- Ba4SrAu5 in P4/mmm, Cd substituting for Au (site 1 of 3), 20% Cd: rMS-RPBEl density of states within about 0.4 eV of the Fermi energy 0.743 states/eV per atom
- Au$_{3}$Pt in No. 47: HSE06 density of states within about 0.2 eV of the Fermi energy 0.291 states/eV per atom, average Fermi velocity 9.868 10⁵ m/s
- beta-MgMoO$_{4}$ in No. 12, Ga$_\text{Mg}$ (site 2 of 2), 25% Ga: HISS (remark: doubtful: differences from other cells or methods may come from unequal k-meshes, smearings or other settings) max. atomic spin moment m$_{s}$ 0.482 μ_B
- CdCl$_{6}$KSb in No. 149: MACE-MPA-0 (machine-learned potential) formation enthalpy -1.34 eV per atom
- NiPd$_{4}$ in No. 87: SevenNet-l3i5 (machine-learned potential) single-crystal elastic constant C44 87.83 GPa, largest normal-mode wavenumber at the simulation cell's Brillouin-zone center 190.6 cm-1, ν$_{VRH}$ 0.372, longitudinal sound speed in the polycrystalline material 4.736 km s⁻¹, polycrystalline transverse sound velocity 2.138 km s⁻¹, θ$_{D}$ from the mean sound velocity 293.4 K
- ordered In$_{0.6}$Ga$_{0.4}$As in No. 5: mBEEF (remark: doubtful: it includes the strain energy of another functional's geometry) formation enthalpy -0.36 eV per atom
- BaLa2PdO5 in P4/mbm, Fe substituting for Pd, 1 in 4: vdW-DF-cx+U total spin magnetic moment of the cell 4 μ_B, max. atomic spin moment m$_{s}$ 3.685 μ_B
- Al$_{3}$B$_{2}$GaP$_{6}$ in No. 5, Te$_\text{P}$ (next to 2 Al and 2 B), 1 in 18: HSE06 computed largest E$_{g}$ near the Fermi energy 1.244 eV, computed gap between the highest occupied and lowest unoccupied levels 0.000 eV
- AuCu$_{2}$Zn in No. 22: r²SCAN volume 13.5 Å³ per atom
- NbSbSe$_{4}$ in No. 12, nanosheet, 2 layers: r²SCAN+D3(BJ) computed band gap 0.00 eV
- BiGa$_{4}$In, (11-20) slab, about 7 Å thick, with Zn for the outermost Ga: N12 (remark: doubtful) E$_{vac}$ − E$_{F}$ 3.76 eV
- N$_{3}$ScY$_{2}$ in No. 71: HISS computed band gap 1.56 eV
- ordered Rb$_{2}$S$_{0.5}$Se$_{0.5}$ in No. 166, Sr$_\text{Rb}$ (10-fold site), 1 in 16: r²SCAN+D3(BJ)-ATM (remark: doubtful: the moment doesn't fit the electron count, so bands are partly filled on this k-mesh) total spin magnetic moment of the cell 0.750 μ_B, max. atomic spin moment m$_{s}$ 0.067 μ_B
- Mo$_{4}$NbW$_{2}$(100) surface in No. 69, 7.9 Å film: r²SCAN nearest-neighbor distance averaged over all atoms 2.544 Å, slab thickness d between the centres of the outermost atoms 6.303 Å, min. internuclear distance 2.426 Å
- Ge$_{8}$SiSn$_{3}$ in No. 156, As$_\text{Si}$, 1 in 4: r²SCAN (remark: doubtful: the moment doesn't fit the electron count, so bands are partly filled on this k-mesh) computed gap between the highest occupied and lowest unoccupied levels 0.000 eV
- Ga$_{2}$TiZr$_{2}$(100) surface in No. 127, 10.5 Å film: PBEsol surface energy σ 2.27 J/m2